DFT results

With PBEsol, we obtain for the (110) facet of InSnBi (space group F$\bar{4}$3m) (thickness t = 12.9 Å) a work function of 4.19 eV. Calculations on the (100) facet of HfZrAs$_2$S$_2$ (space group Imm2) (thickness t = 5.3 Å) with r2SCAN yield a work function of 3.52 eV. With r2SCAN, we obtain for a (010)-cut slab of WIrCo$_2$ (t$_{film}$ ≈ 9 Å, surface ∥ parent {10-10}_hex, Rh replacing the outermost Ir) (remark: doubtful) a work function of 4.84 eV. With PBEsol, we obtain for the (11$\bar{2}$0) facet of mitrofanovite Pt$_3$Te$_4$ (thickness t = 10.0 Å) a work function of 4.78 eV. With LDA, we obtain for the (110) surface of Ca5Zn4Ge (space group P4/mmm) (7.6 Å film) a work function of 2.27 eV. Calculations on the (110) facet of Nb$_5$Te$_4$ (space group I4/m) (thickness t = 14.5 Å) with HSE06 yield a work function of 3.90 eV. With PBEsol, we obtain for a (110)-cut slab of TiTe$_4$ (t ≈ 14 Å, outermost Te atoms replaced with Se) a work function of 4.66 eV. With HSEsol, we obtain for the (010) surface of WMo2Ge6 (space group Immm) (16.4 Å film) a work function of 4.52 eV. Calculations on a (11$\bar{2}$0)-cut slab of TaWC$_2$ (t ≈ 7 Å, outermost Ta atoms replaced with Mo) with PBEsol yield a work function of 4.54 eV. With PBEsol+SOC, we obtain for a (001)-cut slab of thorium nitride (t ≈ 13 Å, outermost Th atoms replaced with Zr) a work function of 2.94 eV. With HSE06, we obtain for a (11$\bar{2}$0)-cut slab of In$_2$CoNiSb$_2$ (film thickness ~9 Å, {110}-oriented with respect to the parent cubic axes, Ag in place of the outermost Co) (remark: doubtful) a work function of 4.25 eV. With PBEsol, we obtain for the (11-20) surface of Mo2Ru4CuAl (space group R-3m) (10.6 Å film) a work function of 4.87 eV. Calculations on the (110) facet of MgTi$_4$Rh$_5$ (space group P4/mmm) (thickness t = 4.4 Å) with r2SCAN+SOC yield a work function of 4.24 eV. Calculations on the (001) facet of D011 nickel trialuminide (thickness t = 4.8 Å) with BEEF-vdW (remark: doubtful) yield a work function of 4.50 eV. With vdW-DF-cx, we obtain for the (001) facet of PtNiZn$_3$ (space group C2/c) (thickness t = 8.6 Å) a work function of 4.38 eV. Calculations on the (001) facet of ZrCd (space group P4/nmm) (thickness t = 8.9 Å) with PBEsol yield a work function of 4.11 eV.